Calculated properties

When manganese incorporated on the niobium sublattice (Mn_{Nb}) in cubic perovskite NbBaO3 (25% Mn) is calculated with r²SCAN+rVV10, the electronic DOS in a window of about ±0.4 eV centered on the Fermi energy is 0.203 states/eV per atom, the DOS spin polarization near EF is -47.64 %, the net spin magnetic moment per cell is 4 Bohr magnetons and the highest spin moment of any atom is 4.277 Bohr magnetons. When W substituting for Zr (4-fold site) in Zr5Si2As (Fmmm) (1 in 20) is calculated with HISS, the electronic DOS in a window of about ±0.4 eV centered on the Fermi energy is 0.549 states/eV per atom. We ran HSE06 on Au6CuInSn8 (P-3m1) (remark: doubtful) and found that its electronic DOS in a window of about ±0.4 eV centered on the Fermi energy is 0.295 states/eV per atom. We ran BEEF-vdW on palladium incorporated on the iridium sublattice (Pd_{Ir}) in InIr2Sc4 (#166) (1 in 8) and found that its electronic DOS in a window of about ±0.4 eV centered on the Fermi energy is 0.652 states/eV per atom. When Al7Pd2Y3 (#166) is calculated with r2SCAN, the electronic DOS in a window of about ±0.4 eV centered on the Fermi energy is 0.455 states/eV per atom. When a neutral hafnium-on-titanium antisite (Hf_{Ti}) in In3Ti2Hf3 (#193) (32-atom cell) is calculated with r2SCAN, the electronic DOS in a window of about ±0.4 eV centered on the Fermi energy is 0.923 states/eV per atom. We ran HSE06 on a neutral palladium-on-indium antisite (Pd_{In}) in In2Pd9Y (#123) (24-atom cell) and found that its electronic DOS in a window of about ±0.4 eV centered on the Fermi energy is 0.549 states/eV per atom. When AgMgCa4 (#123) is calculated with PBEsol, the electronic DOS in a window of about ±0.4 eV centered on the Fermi energy is 0.903 states/eV per atom.